We ran PBEsol on VCoB (Pnma) and found that its bulk modulus K is 295 GPa.
When Ti2W8Se13S16 (P-1) is calculated with r2SCAN+rVV10, the bulk modulus K is 38 GPa.